| Crystal | Space group | lab value | Method | Result |
|---|---|---|---|---|
| ThSbAs | P4/nmm, No. 129 | - | GGA-PBEsol | phonon-limited resistivity along the most conductive direction at room temperature 12.50 μΩ-cm; maximum-to-minimum directional resistivity ratio 1.84; electron-phonon resistivity at 77 K in the Ziman approximation 2.59 μΩ-cm; phonon-limited temperature coefficient of resistivity α (300 K) 0.35 % per K; electron mean free time in the Drude model at room temperature 13.8 fs; DFT-PBEsol intraband plasma frequency 4.91 eV |
| Mg(SCN)2 | P21/c, No. 14 | - | r²SCAN | ρ_calc 1.76 g/cc; formation energy ΔEcp relative to the most competing phases 198 meV/atom; atomization energy per atom 4.92 eV/atom |
| ZrTi2S6 | C2/m, No. 12 | - | r²SCAN | net magnetization 0.00 μB per atom |
| ZrSnF6 | P2/c | - | HSE | computed minimum direct energy gap 5.03 eV; computed E_gap with SO coupling 4.99 eV |
| ZrBe2 | P6/mmm | - | r2SCAN+rVV10 | computed electronic band gap 0.00 eV |
| Sr3O(O2)2 | C2/m, No. 12 | - | r²SCAN | optical permittivity ε_opt 3.26; lowest optical phonon frequency ω_opt(Γ) 73 cm⁻¹; highest phonon frequency at Γ with the non-analytical term correction 959 cm⁻¹; wavenumber of the lowest infrared-active vibration 95 cm⁻¹; Δn(0) 1.57 |
| LiGaGe-type LiZnSb | - | density 5.222 g/cm³ (GaGeLi type) | r²SCAN | ρ_calc 5.30 g/cc; formation energy ΔEcp relative to the most competing phases -45 meV/atom; atomization energy per atom 2.31 eV/atom |
| MgHfH4 | R-3m, No. 166 | - | r²SCAN | majority-minus-minority spin polarisation of the current 0.0 % |
| KRh2P2 | I4/mmm, No. 139 | - | r²SCAN | computed electronic band gap 0.00 eV |
| Sr2Ni5Si3 | P-3m1, No. 164 | - | r²SCAN | net magnetization 0.00 μB per atom |
| CsRbBr6 | I422, No. 97 | - | r2SCAN with independent particles and HSE06's gap, at long wavelengths | Δn(ω→0) in the IPA 0.739; static refractive index in the independent-particle approximation 2.10 |
| ThTe | P63/mmc, No. 194 | - | r2SCAN+rVV10 | ΔHf -1.25 eV/atom |